Computed values

[HSE06] CoIn2Ni5 (space group I4/mmm): average DOS within approximately ±0.4 eV of the Fermi level = 0.354 states/eV per atom, spin polarization P close to the Fermi level = -23.42 %, maximum site-projected spin moment = 2.011 μ_B
[HSE06] GeSi6C6Sn (space group Cm), neutral Sn interstitial, 28-atom cell: average DOS within approximately ±0.4 eV of the Fermi level = 0.125 states/eV per atom
[HISS] Ca2Pt4CuSi3 (space group P-4m2), neutral Cu-on-Si antisite (4-fold site), 30-atom cell: average DOS within approximately ±0.4 eV of the Fermi level = 0.359 states/eV per atom
[r2SCAN+rVV10] La2Ir3CoSi4 (space group P-4m2), neutral Si vacancy (next to 2 Co, 2 Ir and 1 Si), 30-atom cell: average DOS within approximately ±0.4 eV of the Fermi level = 0.459 states/eV per atom
[HSEsol] Ge5La2Pd3 (space group C2/c), neutral Ge vacancy defect (site 1 of 3), 40 atoms/cell: average DOS within approximately ±0.4 eV of the Fermi level = 0.278 states/eV per atom
[r²SCAN] Li8Pb3 (space group C2/m): average DOS within approximately ±0.4 eV of the Fermi level = 0.216 states/eV per atom
[PBEsol] AlCNZr3 (space group P-3m1), neutral C vacancy defect, 36 atoms/cell: average DOS within approximately ±0.4 eV of the Fermi level = 0.458 states/eV per atom
[r²SCAN] Si3Y (space group I4/mmm), Ti-on-Y substitution (site 2 of 2), Ti doping level: 12.5%: average DOS within approximately ±0.4 eV of the Fermi level = 0.384 states/eV per atom
[LDA] Ge3MgRh4Sr2 (space group C222): average DOS within approximately ±0.4 eV of the Fermi level = 0.441 states/eV per atom
[r2SCAN+rVV10] Pt4SSe5Te2 (space group P3m1), As substituting for Se (site 1 of 5), 1 in 15: average DOS within approximately ±0.4 eV of the Fermi level = 0.259 states/eV per atom
[vdW-DF-cx] Al2CuGaHf3Rh2 (space group Cm): average DOS within approximately ±0.4 eV of the Fermi level = 0.376 states/eV per atom
[HSE06] Pd2Zn3 (space group R-3m), Ga-on-Zn substitution (next to 6 Pd and 8 Zn), 1/21 substitution: average DOS within approximately ±0.4 eV of the Fermi level = 0.182 states/eV per atom